Fr2OsO2F4 (space group C2/m); r²SCAN shifted to the HSE06 gap; RI (long-wavelength limit) 1.76; high-frequency relative permittivity 3.11; index of refraction n for 589 nm light 1.80; birefringence Δn at long wavelengths 0.394; optical birefringence at 589 nm 0.446; Abbe no. 29
monoclinic osmium disilicide (space group C2/m, no. 12); DFT-r2SCAN; average volume per atom 14.1 Å^3/atom
monoclinic K3AmO4 (space group P2/c, no. 13); DFT-HSE06; calculated Eg 2.07 eV
Sc3CrAl3Si2 (space group P-62m); DFT-r2SCAN; Cr quadrupolar coupling constant CQ (absolute value) 9.66 MHz; Cr NQR frequency ν_NQR (highest line) 4.84 MHz; electric field gradient Vzz at Al -2.00 ×10²¹ V/m²; asymmetry parameter of the electric field gradient at Al 0.73; Al quadrupolar coupling constant CQ (absolute value) 7.07 MHz; Al NQR frequency ν_NQR (highest line) 1.96 MHz
HgZnSe2 (space group Pmn21); DFT-HSE06; calculated Eg 0.87 eV
tetragonal MgZn2WN4 (space group I-42m, no. 121); DFT-r2SCAN; in-plane electron effective mass m*ab 1.1 m_e; electron effective mass along [001] 0.42 m_e
tetragonal Ba2In3Ga5 (space group P-4m2, no. 115); DFT-r2SCAN; orbital-resolved DOS at EF for Ba 5d (eV⁻¹ per Ba atom) 0.21; orbital-resolved DOS at EF for In 5s (eV⁻¹ per In atom) 0.032; orbital-resolved DOS at EF for In 5p (eV⁻¹ per In atom) 0.27; orbital-resolved DOS at EF for Ga 4s (eV⁻¹ per Ga atom) 0.060; orbital-resolved DOS at EF for Ga 4p (eV⁻¹ per Ga atom) 0.25
orthorhombic MoCo2Ir (space group Cmcm, no. 63); DFT-r2SCAN; average Bader charge of Mo 0.91 e; average Bader charge of Co 0.02 e; average Bader charge of Ir -0.95 e
monoclinic LiCr5S8 (space group Cm, no. 8); DFT-r2SCAN; electron effective mass m* 3.70 m_e
CuAu12Al6 (space group R-3); DFT-r2SCAN; calculated electronic band gap Eg with SOC included 0.00 eV
orthorhombic Sr2BiInTe5 (space group Cmc2_1, no. 36); r²SCAN+rVV10; effective mass of holes in the c direction 0.33 m_e; hole mass along the a-axis 0.33 m_e; hole eff. mass (b direction) 45 m_e
tetragonal Ba2CuGe2O7 (space group P-42_1m, no. 113); DFT-r2SCAN; average Bader charge of Ba 1.65 e; average Bader charge of Cu 1.21 e; average Bader charge of Ge 2.40 e; average Bader charge of O -1.33 e